{"compound": "La3Ni4Si4(0 1 7) surface", "space_group": "Immm", "system": "ISPIN = 1", "method": "r2SCAN meta-GGA", "specific surface energy [J/m2]": 1.17}
{"compound": "TmCoGe(3 0 1) surface", "space_group": "Pnma", "system": "ISPIN = 1", "method": "GGA-PBEsol", "specific surface energy [J/m2]": 1.71}
{"compound": "Ba3HfSn12O16(0 1 1) surface", "space_group": "Pm", "method": "r2SCAN meta-GGA", "remark": "perhaps lowered by a distortion", "specific surface energy [J/m2]": 0.31}
{"compound": "Sr3GaP3(0 0 1) surface", "space_group": "Cmce", "method": "r2SCAN meta-GGA", "specific surface energy [J/m2]": 0.48}
{"compound": "defect chalcopyrite HgGa2S4(1 0 3) surface", "method": "r2SCAN+rVV10", "specific surface energy [J/m2]": 0.69}
{"compound": "Cu2ZnSnS4", "space_group": "I-4", "system": "(112) surface", "method": "r2SCAN meta-GGA", "remark": "may be polar", "specific surface energy [J/m2]": 0.53}
{"compound": "NbCoSi(1 0 1) surface", "space_group": "Pnma", "system": "ISPIN = 1", "method": "r2SCAN meta-GGA", "specific surface energy [J/m2]": 2.84}
{"compound": "Bi12SiO20(3 1 0) surface", "space_group": "I23", "method": "r2SCAN meta-GGA", "specific surface energy [J/m2]": 0.56}